SrCaPtAu, (110) film, about 8 Å thick, with Pd for the outermost Au / GGA-PBEsol (remark: doubtful: the k-mesh, or the interpolation on it, may be too coarse) / electron work function 3.0 eV
Ti2Nb2CN3 (C2/m), (010) surface, 6.1 Å film / r²SCAN / electron work function 3.4 eV
Ag1 La3 Pd2(11-20) surface (#167), 11.5 Å thin film / r²SCAN+D3(BJ)-ATM / electron work function 2.5 eV
Ag3 Co1 Cu2(1 0 0) surface (#12), 4.1 Å thin film / r²SCAN / electron work function 4.3 eV